Simulation summary

rev-vdW-DF2 run on AbA BcB CbC AcA polytype of 4-layer WS2, stacking listed bottom to top, anions in uppercase (remark: not checked against measurements) finished: in-plane lattice constant held at the single-layer value = 3.170 Å, interlayer binding energy per van der Waals gap = 22.62 meV Å⁻², Δφ (electrostatic potential in vacuum, above minus below) = 0.0 mV, 2D sheet polarization normal to the plane (positive toward the top) = 0.000 pC/m
r²SCAN+rVV10 run on an antiparallel bilayer of BN sliding from Ab Ba to Ab Cb stacking, sites lettered from the bottom, anions in capitals finished: in-plane lattice constant held at the single-layer value = 2.498 Å